Calculated properties

## H-passivated Si0.75Ge0.25(001)-2×1, except at the reaction site, pseudomorphic to Si with −1.0% in-plane strain, reaction B2H6(g) → BH3* + BH3(g) (dissociative adsorption) at the two atoms of one dimer (bare Ge and bare Ge), surface cell area 2.36 nm²
r2SCAN+rVV10 results
remark: one random arrangement of the alloy
zero-point correction to E_ads before reaction: 0.03 eV
ZPE correction to the reaction energy, separated reactants → separated products: -0.20 eV